DFT results

PET-MAD-S 1.6 (machine-learned potential) predicts that Ca₂MgZnN (P4/mmm, #123) (remark: doubtful: the cell and its end members may not have kept one structure) has an E_mix (ref. Ca₃ZnN and Mg₃ZnN, both Pm3̄m) of -26.46 meV/atom.